{"compound": "LaAu3F12", "space_group": "R-3c", "method": "r²SCAN", "quadrupole coupling size (Au) [MHz]": 257, "highest NQR line (Au) [MHz]": 129}
{"compound": "Ir2AuGa2", "space_group": "P4/mbm", "method": "r²SCAN", "quadrupole coupling size (Au) [MHz]": 146, "highest NQR line (Au) [MHz]": 73.1}